Compound & Space group & Method & Result \\
\hline
Heusler Ru$_{2}$TiGa & - & r2SCAN meta-GGA & average atomic basin volume of ruthenium from Bader analysis 17.5 Å^3; average atomic basin volume of titanium from Bader analysis 8.9 Å^3; average atomic basin volume of gallium from Bader analysis 11.8 Å^3 \\
Ca$_{2}$AgAu$_{4}$Si$_{3}$ & P-4m2 & r2SCAN meta-GGA & average atomic basin volume of calcium from Bader analysis 14.0 Å^3; average atomic basin volume of silver from Bader analysis 19.0 Å^3; average atomic basin volume of gold from Bader analysis 25.2 Å^3; average atomic basin volume of silicon from Bader analysis 16.3 Å^3 \\
Cu7P12S9Cl7 & P63mc & r2SCAN meta-GGA & average atomic basin volume of copper from Bader analysis 14.1 Å^3; average atomic basin volume of phosphorus from Bader analysis 17.2 Å^3; average atomic basin volume of sulfur from Bader analysis 27.3 Å^3; average atomic basin volume of chlorine from Bader analysis 27.9 Å^3 \\
ZrSiAs & P4/nmm & r2SCAN meta-GGA & average atomic basin volume of zirconium from Bader analysis 13.5 Å^3; average atomic basin volume of silicon from Bader analysis 18.4 Å^3; average atomic basin volume of arsenic from Bader analysis 22.6 Å^3 \\
TiRhPdCu & F-43m & r2SCAN meta-GGA & average atomic basin volume of titanium from Bader analysis 9.1 Å^3; average atomic basin volume of rhodium from Bader analysis 17.6 Å^3; average atomic basin volume of palladium from Bader analysis 17.0 Å^3; average atomic basin volume of copper from Bader analysis 11.5 Å^3 \\
La$_{3}$Pt$_{8}$Ge$_{3}$ & C2/m & r2SCAN meta-GGA & average atomic basin volume of lanthanum from Bader analysis 19.7 Å^3; average atomic basin volume of platinum from Bader analysis 21.4 Å^3; average atomic basin volume of germanium from Bader analysis 14.3 Å^3 \\
Mg$_{2}$Co$_{3}$MnS$_{8}$ & R-3m & r2SCAN meta-GGA & average atomic basin volume of magnesium from Bader analysis 6.3 Å^3; average atomic basin volume of cobalt from Bader analysis 9.5 Å^3; average atomic basin volume of manganese from Bader analysis 10.0 Å^3; average atomic basin volume of sulfur from Bader analysis 23.8 Å^3 \\
Sr$_{2}$Au$_{4}$In$_{2}$Al & I4/mmm & r2SCAN meta-GGA & average atomic basin volume of strontium from Bader analysis 19.0 Å^3; average atomic basin volume of gold from Bader analysis 30.4 Å^3; average atomic basin volume of indium from Bader analysis 24.3 Å^3; average atomic basin volume of aluminum from Bader analysis 8.5 Å^3 \\